Relaxed structures from a DFT study of IrCl adsorbed on Si-terminated IrSi(011) (axes b < a < c) precovered with 2.5 Cl per nm²

They can include metastable forms and reference structures, such as a clean host or a free molecule. Learned potentials proposed many of the starting structures, and made any amorphous part.

A slab (Cl5Ir49Si48), relaxed in rev-vdW-DF2 with the first 48 atoms held:
102
Lattice="13.176 0 0 -5.5698 11.9409 0 0 0 25" pbc="T T F"
Si 6.923 2.416 6
Si -0.296 2.818 6
Si 2.237 5.401 6
Si 8.194 5.803 6
Si -2.449 8.386 6
Si 3.507 8.788 6
Si 6.04 11.371 6
Si -1.179 11.774 6
Ir 0.398 0.6 6.788
Ir 4.62 2.107 6.788
Ir 8.888 3.585 6.788
Ir -0.066 5.092 6.788
Ir 4.201 6.571 6.788
Ir 8.423 8.078 6.788
Ir -0.485 9.556 6.788
Ir 3.737 11.063 6.788
Ir 6.696 0.194 7.05
Ir 10.963 1.672 7.05
Ir 2.009 3.179 7.05
Ir 6.277 4.657 7.05
Ir -2.677 6.164 7.05
Ir 1.59 7.643 7.05
Ir 5.812 9.15 7.05
Ir -3.096 10.628 7.05
Si 2.703 0.961 7.837
Si 8.66 1.364 7.837
Si 11.193 3.947 7.837
Si 3.973 4.349 7.837
Si 6.506 6.932 7.837
Si -0.713 7.334 7.837
Si 1.82 9.917 7.837
Si 7.777 10.319 7.837
Si 12.434 0.724 8.916
Si 5.215 1.126 8.916
Si 7.747 3.709 8.916
Si 0.528 4.111 8.916
Si 3.061 6.694 8.916
Si 9.018 7.096 8.916
Si -1.625 9.68 8.916
Si 4.331 10.082 8.916
Ir 10.131 0.415 9.704
Ir 1.222 1.894 9.704
Ir 5.444 3.401 9.704
Ir 9.712 4.879 9.704
Ir 0.758 6.386 9.704
Ir 5.025 7.864 9.704
Ir -3.929 9.371 9.704
Ir 0.339 10.849 9.704
Ir 7.509 1.494 9.901
Ir -1.374 2.973 9.897
Ir 2.827 4.481 9.906
Ir 7.117 5.949 9.878
Ir -1.86 7.472 9.892
Ir 2.432 8.943 9.901
Ir 6.629 10.456 9.902
Ir -2.258 11.921 9.879
Si 3.515 2.261 10.728
Si 9.501 2.642 10.719
Si -1.187 5.251 10.732
Si 4.821 5.628 10.7
Si 7.311 8.237 10.72
Si 0.112 8.636 10.679
Si 2.605 11.238 10.738
Si -4.558 11.601 10.7
Si 0.086 2.109 11.887
Si 6.089 2.47 11.919
Si 8.603 5.069 11.924
Si 1.394 5.431 11.891
Si 3.889 8.085 11.854
Si -3.292 8.442 11.903
Si -0.759 11.061 11.893
Si 5.204 11.446 11.921
Ir 1.569 7.761 12.42
Ir 10.951 1.842 12.513
Ir 2.147 3.225 12.543
Ir 6.273 4.814 12.495
Ir -2.539 6.22 12.511
Ir 5.945 9.206 12.537
Ir -3.086 10.778 12.479
Ir 6.841 0.249 12.596
Ir 8.351 2.823 12.738
Ir 3.66 5.812 12.723
Ir 7.974 7.283 12.744
Ir -1.006 8.802 12.744
Ir 3.284 10.268 12.736
Ir 7.468 11.776 12.736
Ir 4.177 1.315 12.761
Ir -0.531 4.295 12.785
Si 1.842 0.997 13.402
Si 5.637 6.983 13.391
Si -0.378 6.564 13.547
Si 9.074 0.619 13.617
Si 4.384 3.606 13.589
Si 10.316 3.988 13.611
Si 8.188 9.568 13.58
Si 0.952 10.009 13.551
Ir 0.669 8.123 14.909
Cl 8.416 9.524 15.644
Cl 9.299 0.507 15.675
Cl 4.602 3.574 15.653
Cl 10.181 4.2 15.67
Cl 1.406 7.811 16.95

A slab (Cl5Ir49Si48), relaxed in rev-vdW-DF2 with the first 48 atoms held:
102
Lattice="13.176 0 0 -5.5698 11.9409 0 0 0 25" pbc="T T F"
Si 6.923 2.416 6
Si -0.296 2.818 6
Si 2.237 5.401 6
Si 8.194 5.803 6
Si -2.449 8.386 6
Si 3.507 8.788 6
Si 6.04 11.371 6
Si -1.179 11.774 6
Ir 0.398 0.6 6.788
Ir 4.62 2.107 6.788
Ir 8.888 3.585 6.788
Ir -0.066 5.092 6.788
Ir 4.201 6.571 6.788
Ir 8.423 8.078 6.788
Ir -0.485 9.556 6.788
Ir 3.737 11.063 6.788
Ir 6.696 0.194 7.05
Ir 10.963 1.672 7.05
Ir 2.009 3.179 7.05
Ir 6.277 4.657 7.05
Ir -2.677 6.164 7.05
Ir 1.59 7.643 7.05
Ir 5.812 9.15 7.05
Ir -3.096 10.628 7.05
Si 2.703 0.961 7.837
Si 8.66 1.364 7.837
Si 11.193 3.947 7.837
Si 3.973 4.349 7.837
Si 6.506 6.932 7.837
Si -0.713 7.334 7.837
Si 1.82 9.917 7.837
Si 7.777 10.319 7.837
Si 12.434 0.724 8.916
Si 5.215 1.126 8.916
Si 7.747 3.709 8.916
Si 0.528 4.111 8.916
Si 3.061 6.694 8.916
Si 9.018 7.096 8.916
Si -1.625 9.68 8.916
Si 4.331 10.082 8.916
Ir 10.131 0.415 9.704
Ir 1.222 1.894 9.704
Ir 5.444 3.401 9.704
Ir 9.712 4.879 9.704
Ir 0.758 6.386 9.704
Ir 5.025 7.864 9.704
Ir -3.929 9.371 9.704
Ir 0.339 10.849 9.704
Ir 7.519 1.496 9.909
Ir -1.374 2.97 9.9
Ir 2.861 4.519 9.94
Ir 7.126 5.976 9.906
Ir -1.855 7.475 9.887
Ir 2.426 8.944 9.896
Ir 6.637 10.451 9.94
Ir -2.252 11.93 9.893
Si 3.515 2.275 10.742
Si 9.502 2.656 10.728
Si -1.19 5.26 10.724
Si 0.114 8.626 10.723
Si -4.532 11.599 10.727
Si 4.854 5.645 10.752
Si 7.27 8.265 10.796
Si 2.631 11.216 10.779
Si 3.906 8.151 11.76
Si 0.113 2.125 11.896
Si 6.102 2.506 11.924
Si 8.628 5.106 11.902
Si 1.387 5.473 11.89
Si -3.251 8.509 11.906
Si -0.758 11.102 11.891
Si 5.251 11.446 11.888
Ir 10.97 1.858 12.536
Ir -2.509 6.279 12.519
Ir 1.611 7.806 12.516
Ir 6.866 0.279 12.601
Ir 2.159 3.263 12.555
Ir 6.272 4.852 12.552
Ir -3.062 10.822 12.55
Ir -0.52 4.321 12.744
Ir 3.599 5.844 12.742
Ir 5.927 9.277 12.731
Ir 7.49 11.795 12.747
Ir 4.201 1.355 12.775
Ir 8.364 2.884 12.752
Ir 8.022 7.321 12.779
Ir -0.993 8.825 12.784
Ir 3.327 10.33 12.932
Si 9.118 0.687 13.447
Si 1.852 1.052 13.411
Si 0.954 10.001 13.442
Si 4.389 3.649 13.601
Si 10.35 4.05 13.591
Si -0.313 6.595 13.62
Si 8.229 9.599 13.617
Si 5.977 6.795 13.825
Ir 4.082 7.968 14.179
Cl 4.483 3.625 15.678
Cl 10.154 4.173 15.654
Cl -0.08 6.545 15.679
Cl 8.433 9.596 15.687
Cl 3.237 8.534 16.181

A slab (Cl5Ir49Si48), relaxed in rev-vdW-DF2 with the first 48 atoms held:
102
Lattice="13.176 0 0 -5.5698 11.9409 0 0 0 25" pbc="T T F"
Si 6.923 2.416 6
Si -0.296 2.818 6
Si 2.237 5.401 6
Si 8.194 5.803 6
Si -2.449 8.386 6
Si 3.507 8.788 6
Si 6.04 11.371 6
Si -1.179 11.774 6
Ir 0.398 0.6 6.788
Ir 4.62 2.107 6.788
Ir 8.888 3.585 6.788
Ir -0.066 5.092 6.788
Ir 4.201 6.571 6.788
Ir 8.423 8.078 6.788
Ir -0.485 9.556 6.788
Ir 3.737 11.063 6.788
Ir 6.696 0.194 7.05
Ir 10.963 1.672 7.05
Ir 2.009 3.179 7.05
Ir 6.277 4.657 7.05
Ir -2.677 6.164 7.05
Ir 1.59 7.643 7.05
Ir 5.812 9.15 7.05
Ir -3.096 10.628 7.05
Si 2.703 0.961 7.837
Si 8.66 1.364 7.837
Si 11.193 3.947 7.837
Si 3.973 4.349 7.837
Si 6.506 6.932 7.837
Si -0.713 7.334 7.837
Si 1.82 9.917 7.837
Si 7.777 10.319 7.837
Si 12.434 0.724 8.916
Si 5.215 1.126 8.916
Si 7.747 3.709 8.916
Si 0.528 4.111 8.916
Si 3.061 6.694 8.916
Si 9.018 7.096 8.916
Si -1.625 9.68 8.916
Si 4.331 10.082 8.916
Ir 10.131 0.415 9.704
Ir 1.222 1.894 9.704
Ir 5.444 3.401 9.704
Ir 9.712 4.879 9.704
Ir 0.758 6.386 9.704
Ir 5.025 7.864 9.704
Ir -3.929 9.371 9.704
Ir 0.339 10.849 9.704
Ir 7.517 1.5 9.891
Ir -1.373 2.978 9.912
Ir 2.865 4.521 9.939
Ir 7.125 5.978 9.909
Ir -1.852 7.478 9.886
Ir 2.419 8.937 9.914
Ir 6.638 10.456 9.939
Ir -2.249 11.93 9.891
Si 3.518 2.273 10.735
Si 9.5 2.654 10.731
Si -1.188 5.264 10.723
Si 0.122 8.627 10.748
Si -4.529 11.599 10.727
Si 4.857 5.64 10.77
Si 7.272 8.271 10.791
Si 2.632 11.215 10.76
Si 3.898 8.146 11.762
Si 0.113 2.13 11.897
Si 6.108 2.527 11.918
Si 8.624 5.102 11.903
Si 1.407 5.48 11.858
Si -3.237 8.52 11.909
Si -0.721 11.085 11.921
Si 5.247 11.449 11.897
Ir 6.893 0.296 12.537
Ir 10.967 1.853 12.546
Ir 2.168 3.266 12.548
Ir -2.516 6.282 12.521
Ir 6.27 4.873 12.583
Ir 1.601 7.814 12.638
Ir -3.054 10.834 12.552
Ir 5.926 9.282 12.714
Ir 7.495 11.806 12.747
Ir 4.216 1.354 12.762
Ir 8.368 2.886 12.759
Ir -0.513 4.321 12.764
Ir 3.583 5.835 12.753
Ir 8.034 7.324 12.767
Ir -0.98 8.862 12.784
Ir 3.307 10.301 12.911
Si 1.865 1.058 13.403
Si -0.308 6.605 13.435
Si 9.103 0.664 13.455
Si 4.397 3.642 13.613
Si 10.346 4.045 13.591
Si 8.229 9.604 13.604
Si 0.951 10.058 13.666
Si 5.972 6.87 13.788
Ir 4.045 7.974 14.19
Cl 4.476 3.607 15.688
Cl 10.196 4.212 15.659
Cl 8.43 9.597 15.675
Cl 0.608 10.332 15.694
Cl 3.039 7.573 16.157

A slab (Cl5Ir49Si48), relaxed in rev-vdW-DF2 with the first 48 atoms held:
102
Lattice="13.176 0 0 -5.5698 11.9409 0 0 0 25" pbc="T T F"
Si 6.923 2.416 6
Si -0.296 2.818 6
Si 2.237 5.401 6
Si 8.194 5.803 6
Si -2.449 8.386 6
Si 3.507 8.788 6
Si 6.04 11.371 6
Si -1.179 11.774 6
Ir 0.398 0.6 6.788
Ir 4.62 2.107 6.788
Ir 8.888 3.585 6.788
Ir -0.066 5.092 6.788
Ir 4.201 6.571 6.788
Ir 8.423 8.078 6.788
Ir -0.485 9.556 6.788
Ir 3.737 11.063 6.788
Ir 6.696 0.194 7.05
Ir 10.963 1.672 7.05
Ir 2.009 3.179 7.05
Ir 6.277 4.657 7.05
Ir -2.677 6.164 7.05
Ir 1.59 7.643 7.05
Ir 5.812 9.15 7.05
Ir -3.096 10.628 7.05
Si 2.703 0.961 7.837
Si 8.66 1.364 7.837
Si 11.193 3.947 7.837
Si 3.973 4.349 7.837
Si 6.506 6.932 7.837
Si -0.713 7.334 7.837
Si 1.82 9.917 7.837
Si 7.777 10.319 7.837
Si 12.434 0.724 8.916
Si 5.215 1.126 8.916
Si 7.747 3.709 8.916
Si 0.528 4.111 8.916
Si 3.061 6.694 8.916
Si 9.018 7.096 8.916
Si -1.625 9.68 8.916
Si 4.331 10.082 8.916
Ir 10.131 0.415 9.704
Ir 1.222 1.894 9.704
Ir 5.444 3.401 9.704
Ir 9.712 4.879 9.704
Ir 0.758 6.386 9.704
Ir 5.025 7.864 9.704
Ir -3.929 9.371 9.704
Ir 0.339 10.849 9.704
Ir 7.513 1.502 9.909
Ir -1.367 2.981 9.895
Ir 2.827 4.481 9.892
Ir 7.114 5.952 9.883
Ir -1.857 7.474 9.916
Ir 2.435 8.944 9.901
Ir 6.626 10.451 9.895
Ir -2.26 11.917 9.879
Si 3.505 2.261 10.723
Si 9.509 2.644 10.711
Si -1.182 5.251 10.75
Si 4.818 5.627 10.71
Si 7.31 8.238 10.73
Si 0.123 8.636 10.676
Si 2.607 11.241 10.731
Si -4.56 11.601 10.703
Si 0.138 2.101 11.929
Si 6.083 2.478 11.927
Si 8.577 5.098 11.886
Si 1.406 5.445 11.883
Si 3.899 8.084 11.856
Si -3.296 8.443 11.91
Si -0.772 11.057 11.889
Si 5.211 11.442 11.919
Ir 1.578 7.781 12.429
Ir 10.979 1.836 12.504
Ir 2.175 3.247 12.528
Ir 6.271 4.817 12.509
Ir 5.948 9.21 12.546
Ir -3.098 10.787 12.477
Ir 6.829 0.251 12.581
Ir -2.544 6.209 12.569
Ir 4.16 1.303 12.744
Ir 8.35 2.817 12.741
Ir 3.663 5.82 12.739
Ir -1.013 8.797 12.729
Ir 3.281 10.27 12.731
Ir 7.477 11.786 12.721
Ir -0.493 4.308 12.81
Ir 7.976 7.297 12.761
Si 10.319 3.984 13.409
Si 5.639 6.987 13.402
Si -0.339 6.582 13.54
Si 0.952 10.013 13.536
Si 9.073 0.614 13.597
Si 1.855 0.994 13.593
Si 4.377 3.594 13.598
Si 8.192 9.588 13.591
Ir 0.638 8.162 14.924
Cl 9.33 0.559 15.657
Cl 1.692 1.178 15.65
Cl 4.639 3.582 15.655
Cl 8.391 9.491 15.653
Cl 1.308 7.888 16.993

A slab (Cl4Ir48Si48), relaxed in rev-vdW-DF2 with the first 48 atoms held:
100
Lattice="13.176 0 0 -5.5698 11.9409 0 0 0 25" pbc="T T F"
Si 6.923 2.416 6
Si -0.296 2.818 6
Si 2.237 5.401 6
Si 8.194 5.803 6
Si -2.449 8.386 6
Si 3.507 8.788 6
Si 6.04 11.371 6
Si -1.179 11.774 6
Ir 0.398 0.6 6.788
Ir 4.62 2.107 6.788
Ir 8.888 3.585 6.788
Ir -0.066 5.092 6.788
Ir 4.201 6.571 6.788
Ir 8.423 8.078 6.788
Ir -0.485 9.556 6.788
Ir 3.737 11.063 6.788
Ir 6.696 0.194 7.05
Ir 10.963 1.672 7.05
Ir 2.009 3.179 7.05
Ir 6.277 4.657 7.05
Ir -2.677 6.164 7.05
Ir 1.59 7.643 7.05
Ir 5.812 9.15 7.05
Ir -3.096 10.628 7.05
Si 2.703 0.961 7.837
Si 8.66 1.364 7.837
Si 11.193 3.947 7.837
Si 3.973 4.349 7.837
Si 6.506 6.932 7.837
Si -0.713 7.334 7.837
Si 1.82 9.917 7.837
Si 7.777 10.319 7.837
Si 12.434 0.724 8.916
Si 5.215 1.126 8.916
Si 7.747 3.709 8.916
Si 0.528 4.111 8.916
Si 3.061 6.694 8.916
Si 9.018 7.096 8.916
Si -1.625 9.68 8.916
Si 4.331 10.082 8.916
Ir 10.131 0.415 9.704
Ir 1.222 1.894 9.704
Ir 5.444 3.401 9.704
Ir 9.712 4.879 9.704
Ir 0.758 6.386 9.704
Ir 5.025 7.864 9.704
Ir -3.929 9.371 9.704
Ir 0.339 10.849 9.704
Ir 7.512 1.501 9.882
Ir -1.376 2.971 9.905
Ir 2.832 4.486 9.905
Ir 7.116 5.95 9.881
Ir -1.861 7.472 9.882
Ir 2.427 8.941 9.906
Ir 6.635 10.457 9.906
Ir -2.257 11.921 9.881
Si 3.516 2.264 10.727
Si 9.497 2.652 10.726
Si -1.183 5.258 10.723
Si 4.824 5.628 10.721
Si 7.32 8.235 10.726
Si 0.124 8.622 10.726
Si 2.62 11.229 10.723
Si -4.549 11.599 10.722
Si 0.099 2.123 11.89
Si 6.099 2.513 11.92
Si 8.631 5.098 11.921
Si 1.44 5.465 11.89
Si 3.902 8.094 11.89
Si -3.274 8.483 11.921
Si -0.742 11.068 11.92
Si 5.245 11.434 11.891
Ir 6.858 0.289 12.527
Ir 10.958 1.84 12.539
Ir 2.164 3.246 12.541
Ir 6.294 4.844 12.525
Ir -2.515 6.26 12.527
Ir 1.585 7.811 12.54
Ir 5.967 9.216 12.541
Ir -3.078 10.814 12.524
Ir 4.196 1.334 12.757
Ir 8.366 2.874 12.756
Ir -0.517 4.306 12.761
Ir 3.679 5.829 12.759
Ir 7.998 7.305 12.757
Ir -1.006 8.845 12.757
Ir 3.286 10.276 12.761
Ir 7.483 11.8 12.76
Si 9.081 0.63 13.408
Si 1.861 1.032 13.407
Si -0.292 6.601 13.409
Si 5.662 7.004 13.406
Si 4.399 3.617 13.598
Si 10.349 4.022 13.597
Si 8.202 9.587 13.597
Si 0.976 9.994 13.597
Cl 4.62 3.553 15.665
Cl 10.198 4.194 15.664
Cl 8.429 9.524 15.664
Cl 0.821 10.169 15.664
